Calculated properties

DD-PBE0 on HSE06 geometries gives Cr replacing Ga in gallium mononitride (charge +1, spin 1, about C3v symmetry, nucleus: Ga with 4 N at 1.93 to 2.00 Å, 3.18 Å from the atom with the most spin, mean of 3 alike) a quadrupole coupling eQVzz/h of ⁶⁹Ga of 17.7 MHz and a net spin on the atom (in its Voronoi cell) of 0.007 electrons.
DD-PBE0 on HSE06 geometries gives a Zn-on-Ga antisite defect in monoclinic indium gallium zinc oxide (space group P2/m, no. 10) (Ga and Zn ordered in rows, charge 0, spin 1/2, about Cs symmetry, nucleus: Ga with 5 O at 1.88 to 2.00 Å, 1.94 Å from the atom with the most spin) a quadrupole coupling eQVzz/h of ⁶⁹Ga of 23.4 MHz and a net spin on the atom (in its Voronoi cell) of -0.011 electrons.
DD-PBE0 on HSE06 geometries gives Cr replacing Ga in β-gallium sesquioxide (space group C2/m, no. 12) (charge +1, spin 1, on the Ga site with 6 O at a mean 2.00 Å, about Cs symmetry, nucleus: Ga with 4 O at 1.83 to 1.86 Å, 3.33 Å from the atom with the most spin, mean of 2 alike) a quadrupole coupling eQVzz/h of ⁶⁹Ga of 17.1 MHz and a net spin on the atom (in its Voronoi cell) of 0.004 electrons.